Computed values

PET-OMat-S+D3(BJ) (machine-learned potential) gives monoclinic ordered Ta0.25Nb0.75As0.5P0.5 (space group Cm, no. 8) (+0.75% biaxial strain in the (001) plane) an E_strained − E_unstrained of 1.718 meV/atom and a direction-averaged in-plane stress σip (positive for tension) of 2.164 GPa. PBEsol gives NbSn4 (space group I-42m) a density of electronic states g(E) within roughly 0.4 eV on either side of the Fermi level of 0.509 states/eV per atom.